## aqueous cleavage of the Si-O bond of Si(OH)3-OH by H2O2 (keeping its O-O bond), 3 additional explicit H₂O, etchant at 1 mol L⁻¹, associative reaction path
ωB97M-V/SMD//B3LYP-D4 results
remark: this method missed its lab check
electronic energy of the pre-reaction complex with respect to the separated reactants: -45.4 kJ mol⁻¹
electronic energy ΔE of transition state 1 (hydrogen transfer and Si–O bond formation) referenced to the free reactants: 11.3 kJ mol⁻¹
first-intermediate (adduct) electronic energy relative to the free reactants: 11.5 kJ mol⁻¹
Eel(TS2, H transfer) − Eel(separated reactants): 10.7 kJ mol⁻¹
ΔE_elec of INT2 (adduct) vs. separated reactants: -4.2 kJ mol⁻¹
electronic energy of the adduct (third intermediate) referenced to the infinitely separated reactants: -3.9 kJ mol⁻¹

## cleavage of the Si–N bond of the silicon nitride cluster model Si(NH2)2F-NH2 by HF in aqueous solution, 3 additional explicit H₂O, etchant at 1 mol L⁻¹, associative reaction path
ωB97M-V/SMD//B3LYP-D4 results
remark: this method missed its lab check
electronic energy of the pre-reaction complex with respect to the separated reactants: -46.5 kJ mol⁻¹
ΔE‡_el (separated reactants → TS1, Si-F bond formation): -37.2 kJ mol⁻¹
first-intermediate (adduct) electronic energy relative to the free reactants: -124.3 kJ mol⁻¹
ΔE_elec of INT2 (adduct) vs. separated reactants: -124.4 kJ mol⁻¹
electronic energy ΔE of the second TS (rupture of the Si–N bond) measured from the separated reactants: -78.1 kJ mol⁻¹
electronic energy of the product complex relative to the isolated reactants: -204.1 kJ mol⁻¹

## acidic hydrolysis of Si(OSiH3)(NH2)2-NHSiH3 (a SiON cluster model) at the Si-N bond by H3O⁺ in aqueous solution, 3 additional explicit H₂O, etchant at 1 mol L⁻¹, associative reaction path
ωB97M-V/SMD//B3LYP-D4 results
remark: this method missed its lab check
electronic energy of the pre-reaction complex with respect to the separated reactants: -81.0 kJ mol⁻¹
ΔE‡_el (separated reactants → TS1, Si-O bond formation): -79.0 kJ mol⁻¹
first-intermediate (adduct) electronic energy relative to the free reactants: -98.1 kJ mol⁻¹
Eel(TS2, H transfer) − Eel(separated reactants): -83.4 kJ mol⁻¹
ΔE_elec of INT2 (adduct) vs. separated reactants: -84.0 kJ mol⁻¹
electronic energy of the third transition state (2 hydrogen transfers) with respect to the isolated reactants: -83.7 kJ mol⁻¹

## aqueous oxidation of the Si-Si bond of SiH-Si under the dimer of a nine-atom cage cut from Si(100) and capped with H (a cluster model of silicon) by HO2⁻, multistep oxidation in 1 M etchant with 3 extra explicit solvent waters
ωB97M-V/SMD//B3LYP-D4 results
remark: this method missed its lab check
electronic energy of the pre-reaction complex with respect to the separated reactants: -26.3 kJ mol⁻¹
electronic energy of the intermediate relative to the separated reactants (with the bond whole): -53.8 kJ/mol
electronic energy of the second transition state relative to the separated reactants (Si-O forms, Si-Si breaks and O-O breaks): -9.9 kJ/mol
electronic energy of the product complex relative to the isolated reactants: -538.8 kJ mol⁻¹

## aqueous cleavage of the Si-C bond of Si(OH)3-CH2NH2 (a cluster model of a low-k film, as made or after a plasma) by HF, 3 additional explicit H₂O, etchant at 1 mol L⁻¹, associative reaction path
ωB97M-V/SMD//B3LYP-D4 results
remark: this method missed its lab check
electronic energy of the pre-reaction complex with respect to the separated reactants: -102.0 kJ mol⁻¹
ΔE‡_el (separated reactants → TS1, Si-F bond formation): -82.0 kJ mol⁻¹
electronic energy of the adduct intermediate relative to the separated reactants: -103.0 kJ mol⁻¹
relative electronic energy of transition state 2 (Si-C scission and H transfer, separated reactants as zero): 10.4 kJ mol⁻¹
electronic energy of the product complex relative to the isolated reactants: -194.4 kJ mol⁻¹

## the aqueous cleavage of the Zn-O bond of Zn(OH)(H2O)2-OZn(OH)(H2O)2 (a cluster model of an oxide of In, Ga, Zn or Sn, such as IGZO or ITO) by acetic acid, 3 further explicit waters, etchant at 1 mol/L, a path on which the metal first binds the new group
ωB97M-V/SMD//B3LYP-D4 results
remark: this method missed its lab check; includes the metal's uptake of water; the metal may hold too few waters; forms with a further bridge, which can be much lower, were left out
electronic energy of the pre-reaction complex with respect to the separated reactants: -107.4 kJ mol⁻¹
ΔE‡_el (separated reactants → TS1, Zn-O bond formation): -101.2 kJ mol⁻¹
ΔEel of the intermediate vs. separated reactants (scissile bond intact, new non-aqua ligand on the metal): -117.6 kJ mol⁻¹
electronic energy ΔE of the second TS (rupture of the Zn–O bond) measured from the separated reactants: -86.5 kJ mol⁻¹
electronic energy of the product complex relative to the isolated reactants: -105.7 kJ mol⁻¹

## aqueous-phase scission of the gallium–arsenic bond in Ga(OH)2(H2O)-AsH2 (a molecular model for GaAs) by H3PO4, no further explicit waters, etchant at 1 mol/L, a path on which the metal first binds the new group
ωB97M-V/SMD//B3LYP-D4 results
remark: this method missed its lab check; includes the metal's uptake of water; the metal may hold too few waters
electronic energy of the pre-reaction complex with respect to the separated reactants: -94.6 kJ mol⁻¹
ΔE‡_el (separated reactants → TS1, Ga-O bond formation): -63.7 kJ mol⁻¹
electronic energy of the first intermediate (bond intact, new non-water ligand on the metal) relative to the separated reactants: -110.9 kJ mol⁻¹
relative electronic energy of TS2 (3 H transfers, separated reactants as zero): -23.9 kJ mol⁻¹
relative electronic energy of intermediate 2 with the bond uncleaved and a new ligand other than water at the metal center (separated reactants = 0): -79.8 kJ mol⁻¹
electronic energy of the product complex relative to the isolated reactants: -70.6 kJ mol⁻¹

## the aqueous cleavage of the Si-N bond of Si(NHSiH3)2(OH)-NHSiH3 (a cluster model of silicon nitride) by H3PO4, 3 further explicit waters, etchant at 1 mol/L, associative path
ωB97M-V/SMD//B3LYP-D4 results
remark: this method missed its lab check
electronic energy of the pre-reaction complex with respect to the separated reactants: -47.1 kJ mol⁻¹
first-intermediate (adduct) electronic energy relative to the free reactants: -69.3 kJ mol⁻¹
Eel(TS2, H transfer) − Eel(separated reactants): -54.3 kJ mol⁻¹
ΔE_elec of INT2 (adduct) vs. separated reactants: -75.8 kJ mol⁻¹
electronic energy of the third transition state (Si–N bond breaking) with respect to the separated reactants: -58.8 kJ mol⁻¹
electronic energy of the product complex relative to the isolated reactants: -104.3 kJ mol⁻¹